Calculated properties

crystal	symmetry	system	functional	remark	result
Ba6Zn6Ge3Sn2Si	P-62m	-	PET-MAD-S 1.6 (machine-learned potential)	-	formation energy -0.60 eV/atom
TaWSSe3	P3m1	point defect V_{W}^0 (next to 6 Se), 36-atom supercell	HSE06	-	density of states N(E) averaged over approximately EF ± 0.4 eV 0.465 states/eV per atom
Ba8Rh3Ag	R-3m	point defect V_{Rh}^0, 24-atom supercell, elemental reference states	optB88-vdW	doubtful: it includes the strain energy of another functional's geometry	E_f -0.44 eV
NaZnAsO4	I-4	(100) slab, film thickness 5.1 Å	HSE06	-	conduction band minimum below the vacuum level 2.30 eV
Zn4S3Te	Amm2	-	PBEsol	-	calculated largest gap near EF 0.651 eV; calculated electronic gap between occupied and empty levels 0.651 eV
BaNi2Si	P63/mmc	(11-20) slab, film thickness 10.0 Å	PBEsol	-	surface energy per unit area 1.16 J/m²
Co2Ge3O8	C2/m	(110) slab, film thickness 14.7 Å	HSE12s	-	magnetic moment per atom 0.46 μ_B/atom
SrCaZn2Sn2	P3m1	-	PBEsol	-	density of states N(E) averaged over approximately EF ± 0.4 eV 0.168 states/eV per atom
Y2AuIn8	P4/mmm	neutral C interstitial, 33-atom cell, from the pure elements	PBEsol	-	E_f 2.19 eV
RuRh2Ga3	P4/mmm	(101) surface, 8.5 Å film	PBEsol	-	E_vac − EF 4.32 eV
Sc4AgCu2Ga	R-3m	-	PBEsol	without LO-TO splitting	highest phonon wavenumber at q = 0 (without LO–TO splitting) 227 cm^-1
Sc6InAl5	Immm	point defect In_{Al}^0 (site 1 of 3), 24-atom supercell, elemental reference states	LDA	doubtful: it includes the strain energy of another functional's geometry	E_f -0.10 eV
La4Rh4InGa	C2/m	-	r2SCAN	-	formation energy -0.82 eV/atom
Cd2HgTe3	Imm2	(010) slab, film thickness 6.9 Å	r2SCAN	-	surface energy per unit area 0.28 J/m²
Ta2RhNi8	P-1	-	MACE-MPA-0 (machine-learned potential)	-	volume per atom 12.4 A^3/atom
Sr4ZnHg3O8	R-3m	-	SG4	-	formation energy referenced to the R-3m phases of SrZnO2 and SrHgO2 6.015 meV/atom
La2NiCuGe2	P-6m2	(11-20) slab, film thickness 8.3 Å	LDA	doubtful: it includes the strain energy of another functional's geometry	surface energy per unit area 1.46 J/m²
Y3Sb2Se	P-3m1	(11-20) surface, 4.2 Å film	r2SCAN	-	calculated bandgap energy 0.00 eV
Mg2PbMnO6	R3	point defect Li_{Mg} (site 1 of 2), 1 out of 8	PBEsol+DMFT	-	max. long-lived d moment (PM state) 2.926 μB; largest equal-time local magnetic moment of any d shell 3.148 μB
Cr3Mo3Ge2	R32	-	MACE-MPA-0 (machine-learned potential)	-	volume per atom 13.9 A^3/atom
SrYCuS3	P21/m	-	PBEsol	-	minimum optical phonon frequency ω_min at the Γ point (imaginary modes negative) 60.93 cm^-1
In2ZrCl6	C2/m	(001) surface, 22.9 Å film	PBEsol	doubtful: the cell may not be fully relaxed	calculated Eg (direct) 2.756 eV
VW4CN4	P3m1	-	PBEsol+DMFT	-	max. long-lived d moment (PM state) 0.125 μB; largest equal-time local magnetic moment of any d shell 1.714 μB
Al5P2As2Sb	Cm	point defect Ge_{P} (site 1 of 2), 1 out of 10	HSE06	doubtful: it includes the strain energy of another functional's geometry	energy of substitution 2.28 eV